Simulation summary

trigonal BaTlAs(11-20) [No. 156], t_film = 9.2 Å / HISS+SOC / electron affinity 2.62 eV